| formula | symmetry | case | functional | remark | result | measured |
|---|---|---|---|---|---|---|
| ZnCdHgS3 | Cc | - | PBEsol | - | mean electron effective mass 0.09 m_e | - |
| Ni3InAl2 | - | (110) film, about 8 Å thick (on the ordered crystal's own axes), with Ga for the outermost Al | HSE06 | - | calculated band gap 0.0 eV | - |
| ordered InP0.5As0.5 | P3m1 | neutral As monovacancy (V_As) (site 1 of 4), 48-site supercell | PBEsol | doubtful | net spin moment of the cell 0.245 μB; largest spin moment on one atom 0.020 μB | - |
| Ta2CrFe3 | R-3m | - | mBEEF | doubtful: it includes the strain energy of another functional's geometry | formation energy 0.0 eV/atom | - |
| Fe4Co3Ni9 | R-3m | Mo substituting for Fe (Mo_Fe) (next to 3 Co and 9 Ni), doped with 25% molybdenum | r2SCAN | - | density of states within about 0.4 eV of the Fermi level 0.648 states/eV per atom; spin polarisation near the Fermi level -30.90 %; net spin moment of the cell 18.32 μB; largest spin moment on one atom 3.287 μB | - |
| sulphotsumoite (Bi3Te2S) | - | Cd substituting for Bi (Cd_Bi) (next to 3 Bi), 1 of 18 replaced | rVV10 | - | substitution energy 0.9 eV | - |
| Ba2AlSiP | P21/m | (010)-oriented surface, 4.3-Å-thick slab | HSE06 | - | calculated smallest direct gap 0.747 eV | - |
| YPd5Al | P4/mmm | Ni substituting for Pd (Ni_Pd) (12-fold site), 1 of 20 replaced | optPBE-vdW | - | density of states within about 0.4 eV of the Fermi level 0.518 states/eV per atom | - |
| TiAlN2 | I-42d | - | r2SCAN | - | lattice constant a 4.517 Å; lattice constant c 8.857 Å | - |
| TaWS2Se2 | R3m | Cl substituting for Se (next to 3 W), 1 in 8 | r2SCAN+D3(BJ) | - | lattice constant a 3.307 Å; lattice constant c 36.98 Å; mean distance from the doped site to its 3 nearest neighbours 2.488 Å; change in volume per atom -2.089 % | - |
| Mg2Pt3Pd8 | P-1 | - | HSE06 | - | density of states within about 0.4 eV of the Fermi level 0.765 states/eV per atom | - |
| V2Ru | - | (0001) film, about 13 Å thick ({111} on the underlying cubic axes), with Cr for the outermost V | HSE06 | - | density of states within about 0.2 eV of the Fermi level 0.437 states/eV per atom | - |
| Nb | Fd-3m | (111) surface, 15.4 Å film | MACE-MPA-0 (machine-learned potential) | - | surface energy 2.0 J/m2 | Nb (Im-3m): mean surface energy 2.1 J/m² (high temperature, printed temperature unit doubtful) |
| CuAl3P2Se2 | P-4m2 | S substituting for P (S_P), 1 of 8 replaced | PBEsol | - | substitution energy 0.3 eV | - |
| Fe2Rh6B | Fm-3m | - | PBEsol | - | lattice constant a 7.731 Å; density 10.63 g/cm³; mean distance to the nearest neighbour 2.167 Å; shortest distance between two atoms 2.005 Å | - |
| BaPbAl4O8 | Pm | - | PBEsol | - | formation energy -2.8 eV/atom | - |
| Cu4Al3 | R-3 | Zn substituting for Cu (Zn_Cu) (next to 7 Al and 7 Cu), doped with 6.25% zinc | PBEsol+D3(BJ) | - | density of states within about 0.4 eV of the Fermi level 0.223 states/eV per atom | - |
| CaO2 | Pna21 | (010)-oriented surface, 5.4-Å-thick slab | SCAN | - | ionization energy 3.3 eV | - |
| Ba3ZnO4 | R-3c | neutral Ba monovacancy (V_Ba), 32-site supercell | DD-RSH-CAM | - | calculated gap between filled and empty levels 2.748 eV; net spin moment of the cell 2 μB; largest spin moment on one atom 0.903 μB | - |
| Nb4W3 | P1 | neutral W-on-Nb antisite (W_Nb) (site 2 of 4), 35-site supercell | r2SCAN | - | density of states within about 0.4 eV of the Fermi level 0.750 states/eV per atom | - |
| 4H-NbSe2 | - | Cl substituting for Se (Cl_Se) (site 1 of 4), 1 of 24 replaced | GFN1-xTB (tight binding) | doubtful: it relaxed to a cell whose proportions differ from the given one's by over 8% | density of states within about 0.4 eV of the Fermi level 1.090 states/eV per atom | - |
| Co3Al4 | R-3m | (0001) surface, 6.4 Å film | HSE03 | - | density of states within about 0.2 eV of the Fermi level 0.567 states/eV per atom | - |
| Mg2Pd4In3 | P-3m1 | (11-20)-oriented surface, 6.8-Å-thick slab | HSE06 | doubtful: it includes the strain energy of another functional's geometry | surface energy 0.9 J/m2 | - |
| Sc2CF2 | P-3m1 | - | LDA | doubtful: it includes the strain energy of another functional's geometry | formation energy -2.7 eV/atom | - |